First-principles data

| Formula | Space group | Functional | Stiffness matrix element C44 [GPa] | νH | Polycrystalline longitudinal sound velocity [km s⁻¹] | Transverse elastic wave velocity in the polycrystal [km s⁻¹] | Elastic-constant Debye temperature TD [K] |
|---|---|---|---|---|---|---|---|
| ordered Sc5Ge1.5Si1.5 | P-62m, #189 | MACE-MPA-0 (machine-learned potential) | 60.65 | 0.175 | 6.497 | 4.078 | 492.2 |